{"compound": "Ta2NbN3", "space_group": "P-6m2", "method": "r2SCAN meta-GGA", "ΔHf [eV/atom]": -1.3}